Calculated properties

With r2SCAN ΔSCF on r2SCAN+rVV10 geometries, we obtain for a surface Ga atom (bonded to 3 As, and to O of the adsorbate; 0.5 Å below the adsorbate-free surface's top heavy atom) beside intact adsorbed O3 on pristine In0.5Ga0.5As (110) facet (adsorbate coverage of 0.69 per nm²) (remark: its lab check passed, but had no case like this; the alloy is an ordered stand-in; at best metastable, as a reacted form is lower) a Ga 2p3/2 CLS relative to the substrate component of -0.51 eV, a Ga 2p3/2 XPS shift due to initial-state effects, measured from the substrate's own peak of -0.82 eV and a relaxation contribution to the Ga 2p3/2 chemical shift with respect to the substrate peak of 0.31 eV. With r2SCAN ΔSCF on r2SCAN+rVV10 geometries, we obtain for a Ga atom (in CH4GaO; bonded to O and C, and to 2 O of the surface) of the adsorbed product of the step O-GaMe2* + H2O → O-GaMe(OH)* + CH4 (earlier: GaMe3 binds at O-H and loses Me as CH4) on (111) facet of In2O3 in the bixbyite structure, hydroxylated to 3.4 bridging OH per nm² (adsorbate coverage of 0.56 per nm²) (remark: not checked against measurements; the product may have lower forms) a chemical shift of the Ga 2p3/2 binding energy referenced to Ga bonded to 3 C in trimethylgallium (TMG) vapor of -1.58 eV, an initial-state Ga 2p3/2 chemical shift relative to Ga bonded to 3 C in gaseous trimethylgallium (GaMe3) of -0.83 eV and a final-state (screening) contribution to the Ga 2p3/2 core-level shift relative to Ga bonded to 3 C in gaseous GaMe3 of -0.75 eV. With HSE06 ΔSCF on r2SCAN+rVV10 geometries, we obtain for a surface Ga atom (bonded to 3 N, and to C of the adsorbate; 0.1 Å above the adsorbate-free surface's top heavy atom) beside intact adsorbed AlMe3 on bare GaN(10-10) (coverage 1.01 per nm²) (remark: its lab check passed, but had no case like this; partly dissociated, with a bond stretched by over 18%; at best metastable, as a reacted form is lower) a Ga 2p3/2 CLS relative to the substrate component of -0.23 eV. With HSE06 ΔSCF on r2SCAN+rVV10 geometries, we obtain for a surface Ga atom (bonded to 5 O, and to O of the adsorbate; 1.7 Å below the adsorbate-free surface's top heavy atom) beside the adsorbed product of the step O-ZnEt* + H2O → O-Zn(OH)* + C2H6 (earlier: ZnEt2 binds at O-H and loses Et as C2H6) on hydroxylated β-Ga2O3(010) surface with 5.8 terminal and 5.8 bridging OH groups per nm² (adsorbate coverage of 0.73 per nm²) (remark: its lab check passed, but had no case like this; the product may have lower forms) a Ga 2p3/2 CLS relative to the substrate component of 0.08 eV. Calculations on a Ga atom (in C4H10Ga; bonded to 2 C, and to 2 As of the surface) of reacted GaEt3 (split into C4H10Ga (on As) and C2H5 (on Ga)) on pristine GaAs (110) facet (adsorbate coverage of 0.74 per nm²) with PBEsol ΔSCF on r2SCAN+rVV10 geometries (remark: not checked against measurements; other products may be lower) yield a shift in Ga 2p3/2 binding energy from Ga bonded to 3 C in gas-phase GaEt3 of -1.03 eV. Calculations on a Ga atom (bonded to 3 N, and to O of the surface) of intact adsorbed Ga(NMe2)3 on amorphous InGaZnO4 with 6.9 OH groups/nm² (adsorbate coverage of 0.86 per nm²) with r2SCAN ΔSCF on r2SCAN+rVV10 geometries (remark: its lab check passed, but had no case like this; one small patch, and a learned potential made the glass; the surface is metastable, as it has a lower form; a bond of the surface opens) yield a Ga 2p3/2 CLS relative to the substrate component of 0.26 eV, a Ga 2p3/2 XPS shift due to initial-state effects, measured from the substrate's own peak of 0.26 eV and a relaxation contribution to the Ga 2p3/2 chemical shift with respect to the substrate peak of 0.00 eV. With r2SCAN ΔSCF on r2SCAN+rVV10 geometries, we obtain for a Ga atom (bonded to 3 N, and to O of the surface) of intact adsorbed Ga(NMe2)3 on hydroxylated α-Al2O3(0001) surface with 15.3 bridging OH groups per nm² (adsorbate coverage of 0.73 per nm²) (remark: not checked against measurements) a core-level Ga 2p3/2 binding-energy shift (relative to Ga bonded to 3 N in gaseous Ga(NMe2)3) of -1.05 eV, an initial-state part of the Ga 2p3/2 shift (relative to Ga bonded to 3 N in gaseous Ga(NMe2)3) of -0.43 eV and a final-state (screening) part of the Ga 2p3/2 shift (relative to Ga bonded to 3 N in gaseous Ga(NMe2)3) of -0.62 eV. Calculations on a Ga atom (in C2H6Ga; bonded to 2 C, and to 2 O of the surface) of the adsorbed product of the step O-H* + GaMe3 → O-GaMe2* + CH4 on dimerized Si(100) (2×1) fully covered by OH/H pairs, one per dimer, with the OH groups in line along one side of the row (adsorbate coverage of 0.85 per nm²) with PBEsol ΔSCF on r2SCAN+rVV10 geometries (remark: not checked against measurements; the surface is metastable, as it has a lower form; the product may have lower forms) yield a chemical shift of the Ga 2p3/2 binding energy referenced to Ga bonded to 3 C in trimethylgallium (TMG) vapor of -1.36 eV.